Calculated properties

When BaSrGa6AlIn in Imm2, no. 44 ((010) in-plane biaxial strain of -1%) is calculated with DFT-r2SCAN (remark: doubtful), the DOS within ~0.4 eV of E<sub>F</sub> is 0.296 states/eV per atom and the strain-induced change in total energy is 1.328 meV atom⁻¹.

When the gold tin bismuth antimonide Au<sub>6</sub>Sn<sub>2</sub>Bi<sub>3</sub>Sb in No. 38 ([001] axis strained by +1.6%, remaining dimensions unchanged) is calculated with DFT-HSE06, the DOS within ~0.4 eV of E<sub>F</sub> is 0.346 states/eV per atom, the strain-induced change in total energy is 2.073 meV atom⁻¹ and the uniaxial tensile stress (negative in compression) is 1.690 GPa.

When Sn<sub>3</sub>Ge<sub>7</sub>Pb<sub>6</sub> in No. 160 is calculated with DFT-PBEsol, the DOS within ~0.4 eV of E<sub>F</sub> is 0.200 states/eV per atom.

When HfCoPdIn in P-43m is calculated with DFT (LDA) (remark: doubtful), the DOS within ~0.4 eV of E<sub>F</sub> is 0.701 states/eV per atom and the maximum local spin moment is 0.708 Bohr magnetons.

When intermetallic Ti<sub>8</sub>FeCo<sub>3</sub>In<sub>4</sub> in No. 1 is calculated with r2SCAN+rVV10, the DOS within ~0.4 eV of E<sub>F</sub> is 0.809 states/eV per atom.

When SnGe<sub>3</sub>Si<sub>10</sub> in No. 160 is calculated with DFT-r2SCAN, the DOS within ~0.4 eV of E<sub>F</sub> is 0.077 states/eV per atom.

When intermetallic Ni<sub>3</sub>Au<sub>4</sub> in No. 139 (ferromagnetically ordered) is calculated with mBEEF, the DOS within ~0.4 eV of E<sub>F</sub> is 0.698 states/eV per atom, the spin polarisation near the Fermi level is -59.45 % and the maximum local spin moment is 0.726 Bohr magnetons.

When Al<sub>3</sub>In<sub>5</sub>N<sub>4</sub>As<sub>4</sub> in No. 160 (fixed Ga<sub>5</sub>Al<sub>3</sub>N<sub>4</sub>As<sub>4</sub> cell) is calculated with DFT-PBEsol, the DOS within ~0.4 eV of E<sub>F</sub> is 0.113 states/eV per atom.

When intermetallic MgMnCu<sub>4</sub>Cd<sub>2</sub> in No. 123 is calculated with DFT-r2SCAN, the DOS within ~0.4 eV of E<sub>F</sub> is 0.314 states/eV per atom and the maximum local spin moment is 4.072 Bohr magnetons.

We ran r2SCAN+D3(BJ)+SOC on the tantalum niobium selenide TaNbSe in No. 99 (ordered P4mm structure with 27% unlike-atom pairs) and found that its DOS within ~0.4 eV of E<sub>F</sub> is 0.536 states/eV per atom.

When the barium strontium silicide BaSrSi<sub>4</sub> in No. 191 (fixed BaCaSi<sub>4</sub> cell) is calculated with DFT-r2SCAN, the DOS within ~0.4 eV of E<sub>F</sub> is 0.470 states/eV per atom.

We ran vdW-DF3-opt1 on Ca<sub>4</sub>Zn<sub>2</sub>N<sub>2</sub>BiSb in No. 123 (ordered P4/mmm structure with 0% unlike-atom pairs) and found that its DOS within ~0.4 eV of E<sub>F</sub> is 0.136 states/eV per atom.

We ran DFT (LDA) on V2Sn2S3Se5 in P3m1 (spins ferromagnetic) and found that its DOS within ~0.4 eV of E<sub>F</sub> is 0.519 states/eV per atom, its spin polarisation near the Fermi level is 59.31 % and its maximum local spin moment is 1.172 Bohr magnetons.

We ran HSE03 on the tantalum platinum selenide TaPt<sub>3</sub>Se<sub>8</sub> in No. 12 (-0.8% [001] uniaxial strain) and found that its DOS within ~0.4 eV of E<sub>F</sub> is 0.219 states/eV per atom.

We ran r2SCAN+rVV10 on the vanadium molybdenum tantalum selenide VMo<sub>2</sub>TaSe<sub>8</sub> in No. 156 ([11-20] axis strained by +1.5%, remaining dimensions unchanged) and found that its DOS within ~0.4 eV of E<sub>F</sub> is 0.199 states/eV per atom, its spin polarisation near the Fermi level is -6.22 %, its maximum local spin moment is 1.161 Bohr magnetons, its strain-induced change in total energy is 2.389 meV atom⁻¹ and its uniaxial tensile stress (negative in compression) is 2.366 GPa.

We ran DFT-PBEsol on the iron oxide Fe<sub>3</sub>O<sub>4</sub> in No. 63 (10 GPa) (remark: not the ground state) and found that its DOS within ~0.4 eV of E<sub>F</sub> is 0.888 states/eV per atom, its spin polarisation near the Fermi level is -51.00 % and its maximum local spin moment is 3.228 Bohr magnetons. In the lab, Fe3O4 (Fd-3m) at ambient pressure shows an ordered moment of 4 μB (powder, for Fe, 298 K, A (tetrahedral) site, room temperature uncertain).

We ran HSE06+D3(BJ) on Sn<sub>2</sub>Hf<sub>3</sub>Se<sub>7</sub>Te<sub>3</sub> in No. 156 and found that its DOS within ~0.4 eV of E<sub>F</sub> is 0.097 states/eV per atom.

We ran r2SCAN-L on Pd9AgBi2 in P4/mmm (at 8 GPa) and found that its DOS within ~0.4 eV of E<sub>F</sub> is 0.604 states/eV per atom.

We ran DFT-HSE06 on intermetallic Mg<sub>4</sub>Sc<sub>6</sub>HfZr in No. 139 ((001) plane strained biaxially by -1%) and found that its DOS within ~0.4 eV of E<sub>F</sub> is 0.725 states/eV per atom, its strain-induced change in total energy is 1.014 meV atom⁻¹ and its direction-averaged in-plane stress σ<sub>ip</sub> (positive for tension) is -0.603 GPa.

We ran DFT-PBEsol on Pt<sub>3</sub>Co<sub>3</sub>ReMn<sub>2</sub>V<sub>3</sub> in No. 2 ((100) plane strained biaxially by +0.75%) (remark: doubtful) and found that its DOS within ~0.4 eV of E<sub>F</sub> is 0.845 states/eV per atom, its spin polarisation near the Fermi level is -2.73 %, its maximum local spin moment is 2.243 Bohr magnetons, its strain-induced change in total energy is 2.250 meV atom⁻¹ and its direction-averaged in-plane stress σ<sub>ip</sub> (positive for tension) is 3.759 GPa.

When intermetallic Pd<sub>8</sub>InSn<sub>2</sub> in No. 12 is calculated with DFT-HSE06, the DOS within ~0.4 eV of E<sub>F</sub> is 0.330 states/eV per atom.

We ran DFT-r2SCAN on Zr2NiSi in Pmma and found that its DOS within ~0.4 eV of E<sub>F</sub> is 0.780 states/eV per atom.

When Ge3Bi2Te6 in R3m (+0.75% uniaxial strain along [11-20]) is calculated with HSE12, the DOS within ~0.4 eV of E<sub>F</sub> is 0.156 states/eV per atom.

We ran DFT-PBEsol on the iron germanide FeGe<sub>2</sub> in No. 123 (non-spin-polarized) and found that its DOS within ~0.4 eV of E<sub>F</sub> is 0.581 states/eV per atom and its relative energy vs. the run started from ferromagnetic order is 2.70 meV per Fe atom.